First-principles data

| crystal | case | functional | remark | initial-state chemical shift of the Ga 1s binding energy from its mean in the defect-free film [eV] | defect-induced initial-state shift in the Ga 1s binding energy of the same atom [eV] |
|---|---|---|---|---|---|
| amorphous InGaZnO4 (cooled at 3 K/ps) | Ga atom (bonded to 4 O; 3.09 Å from the defect) at an O vacancy holding one H (charge +1; as H on metal; the missing O was bonded to 3 In and 1 Zn; nearest metals Zn at 2.0 Å, In at 2.0 Å, In at 2.7 Å, In at 3.1 Å and Ga at 3.3 Å) | r²SCAN | not checked against measurements; a learned potential made the glass; without the cell's charged background, about 0.2 eV higher per unit of positive charge; with the core hole its sign may differ | 0.09 | 0.08 |